Simulation summary

compound & space group & system & functional & remark & result \\
\hline
TiSi$_4$C$_5$ & No. 160 & +2% uniaxial strain along [1-100], other dimensions held & PET-OMat-S (machine-learned potential) & - & E(ε) − E(0) 5.401 meV/atom; uniaxial stress σ (positive in tension) 7.726 GPa \\
Ga$_2$B$_2$N$_3$As & No. 156 & at 4 GPa & rev-vdW-DF2 & - & mean density of states in a window of roughly ±0.2 eV centred on E$_F$ 0.213 states/eV per atom \\
InNiCo$_2$ & No. 123 & - & MACE-MPA-0 (machine-learned potential) & doubtful: it relaxed to a cell whose proportions differ from the given one's by over 8% & atomic volume 13 Å^3/atom \\
Pb$_2$NiCoZr$_2$ & No. 115 & - & r2SCAN & - & atomic volume 20 Å^3/atom \\
Ni$_4$YB & No. 191 & at 5 GPa & vdW-DF2 & - & mean density of states in a window of roughly ±0.4 eV centred on E$_F$ 0.540 states/eV per atom \\
Al$_2$Ga$_3$N$_2$P$_3$ & No. 8 & - & r2SCAN & - & calculated minimum direct energy gap 0.461 eV \\
AgTa$_3$ & No. 223 & - & AM05 & - & atomic volume 17 Å^3/atom \\
NbMoRuCo & F-43m & +1.2% uniaxial strain along [111] & AM05 & - & mean density of states in a window of roughly ±0.2 eV centred on E$_F$ 1.559 states/eV per atom; mean Fermi velocity ⟨v$_F$⟩ 1.859 10⁵ m/s; near-E$_F$ spin polarization -28.92 %; largest on-site spin moment 0.507 μ_B \\